DFT results

We ran r²SCAN+rVV10 on a neutral O atom on N's site in clean GaN(000-1)-2×2 with Ga adatoms (1.05 nm² cell) (remark: includes a rearrangement of the surface; the polar slab has an unscreened field; the reference has a trapped carrier, so it depends on that one's depth) and found that its Bader charge of the O atom (in the top atomic layer (a site that bears an adatom)) is -1.33 e and its Bader charge of the O atom (in the third atomic layer) is -1.34 e.

We ran r²SCAN on an oxygen-on-phosphorus substitution in c-BP and found that its QTAIM charge of the O atom with the defect in the +1 charge state is -1.48 e and its QTAIM charge of the O atom with the defect in the 0 charge state is -1.50 e.

When O interstitial in an O-enriched TiN(001)/a-Ta2O5/TiN(001) stack (+5.2 O/nm²) (in the electrode, 2.3 Å from interface 1, 8.6×10¹³ cm⁻²) is calculated with GGA-PBEsol (remark: one site in one model; the defect moves or rebonds away from this site), the oxygen Bader charge is -1.36 e.

We ran LAK on interstitial O in a heterostructure of monoclinic ZrO2(010) between TiN(001) electrodes (in the electrode, 4.1 Å from interface 1, 9.2×10¹³ cm⁻²) (remark: one site in one model; the defect moves or rebonds away from this site; only metastable here) and found that its oxygen Bader charge is -1.46 e.